HSE06 + spin-orbit coupling gives valence-band holes in BaAl₂P₂ in P2₁/c a thermopower S with 1e+18 carriers/cm³ at 300 K of 582 μV/K, a thermopower S with 1e+19 carriers/cm³ at 300 K of 384 μV/K, a thermopower S with 1e+20 carriers/cm³ at 300 K of 188 μV/K and a thermopower S with 1e+21 carriers/cm³ at 300 K of 40 μV/K.
r2SCAN + spin-orbit coupling predicts that electrons in SrGeOSe2 in P212121 has a thermopower S with 1e+18 carriers/cm³ at 300 K of -367 μV/K, a thermopower S with 1e+19 carriers/cm³ at 300 K of -181 μV/K, a thermopower S with 1e+20 carriers/cm³ at 300 K of -55 μV/K and a thermopower S with 1e+21 carriers/cm³ at 300 K of -53 μV/K.
HSE06 + spin-orbit coupling predicts that free carriers (electrons) in RbSb₂(PO₄)(SO₄)₂ in P1̄ has a thermopower S with 1e+18 carriers/cm³ at 300 K of -598 μV/K, a thermopower S with 1e+19 carriers/cm³ at 300 K of -400 μV/K, a thermopower S with 1e+20 carriers/cm³ at 300 K of -206 μV/K and a thermopower S with 1e+21 carriers/cm³ at 300 K of -58 μV/K.
HSE06 + spin-orbit coupling predicts that free carriers (electrons) in huntite-type YGa₃(BO₃)₄ in R32 has a thermopower S with 1e+18 carriers/cm³ at 300 K of -423 μV/K, a thermopower S with 1e+19 carriers/cm³ at 300 K of -234 μV/K, a thermopower S with 1e+20 carriers/cm³ at 300 K of -107 μV/K and a thermopower S with 1e+21 carriers/cm³ at 300 K of -48 μV/K.
r2SCAN + spin-orbit coupling predicts that free carriers (electrons) in Sn₂P₂S₆ in Pc has a thermopower S with 1e+18 carriers/cm³ at 300 K of -542 μV/K, a thermopower S with 1e+19 carriers/cm³ at 300 K of -345 μV/K, a thermopower S with 1e+20 carriers/cm³ at 300 K of -154 μV/K and a thermopower S with 1e+21 carriers/cm³ at 300 K of -33 μV/K.
HSE06 + spin-orbit coupling predicts that electrons in Lu3TaO7 in C2221 has a thermopower S with 1e+18 carriers/cm³ at 300 K of -591 μV/K, a thermopower S with 1e+19 carriers/cm³ at 300 K of -395 μV/K, a thermopower S with 1e+20 carriers/cm³ at 300 K of -215 μV/K and a thermopower S with 1e+21 carriers/cm³ at 300 K of -96 μV/K.
HSE06 + spin-orbit coupling predicts that valence-band holes in MgS in R3m has a thermopower S with 1e+18 carriers/cm³ at 300 K of 621 μV/K, a thermopower S with 1e+19 carriers/cm³ at 300 K of 424 μV/K, a thermopower S with 1e+20 carriers/cm³ at 300 K of 240 μV/K and a thermopower S with 1e+21 carriers/cm³ at 300 K of 112 μV/K.
HSE06 + spin-orbit coupling gives valence-band holes in BaBi₂F₈ in C2/m a thermopower S with 1e+18 carriers/cm³ at 300 K of 614 μV/K, a thermopower S with 1e+19 carriers/cm³ at 300 K of 417 μV/K, a thermopower S with 1e+20 carriers/cm³ at 300 K of 226 μV/K and a thermopower S with 1e+21 carriers/cm³ at 300 K of 69 μV/K.